Computed values

Ni2Si (#62), tantalum diffusion by exchange with a vacancy, Ni sublattice, paired with V_Ni, lattice parameters b < a < c, rich limits at the elemental references or the onset of spontaneous vacancy formation, other compounds not considered; DFT-r2SCAN (remark: this method missed its lab check; diffusion in real samples may be far faster); activation energy of diffusion with equilibrium vacancies (Ni-rich) 2.66 eV; activation energy of diffusion with equilibrium vacancies (Si-rich) 1.86 eV